Computed values

[LDA] Pt3Se5Te3Zr (P3m1, #156), point defect S_Se (site 5 of 5), 1 out of 15 (remark: doubtful: it includes the strain energy of another functional's geometry): ΔE_sub = -0.5 eV
[SG4] ordered Cd0.4Hg0.2Zn0.4Se(11-20) surface (R3m, #160), slab thickness = 8.3 Å: EA = 4.2 eV
[r2SCAN] Au3BiInSb (Amm2, #38): near-Fermi-level density of states (DOS, window half-width ≈ 0.4 eV) = 0.349 states/eV per atom, ΔH_mix relative to Au3InBi2 (Cmcm) and Au3InSb2 (Cmcm) = 0.945 meV/atom
[r2SCAN+rVV10] Ni5Pt3 (C2/m, #12), point defect Au_Ni (next to 9 Ni and 3 Pt), 1 out of 15: near-Fermi-level density of states (DOS, window half-width ≈ 0.4 eV) = 0.858 states/eV per atom, spin polarisation in the vicinity of the Fermi level = -55.41 %, net spin magnetic moment per cell = 14.6 μB, largest local magnetic moment (spin contribution) = 1.006 μB